Calculated properties

Compound; Space group; System; Method; Remark; Result
L10 manganese aluminum; -; As_Al center, 1 in every 16 substituted; HSE12s; doubtful; total spin magnetic moment of the cell 59.23 μ_B
monoclinic MgCd5Te6; P2; neutral Mg_i center, 24-atom supercell; DFT (PBEsol); doubtful; "total spin magnetic moment of the cell 0.233 μ_B; largest single-site spin moment (m_max) 0.038 μ_B"
KSbO3; Fd-3m; Ti substituting for Sb, 1 in 8; DFT (PBEsol); -; "total spin magnetic moment of the cell 1 μ_B; largest single-site spin moment (m_max) 0.112 μ_B"
fergusonite LaNbO4; C2/c; K substituting for La, 1 in 4; r2SCAN+D3(BJ); -; "total spin magnetic moment of the cell 2 μ_B; largest single-site spin moment (m_max) 0.505 μ_B"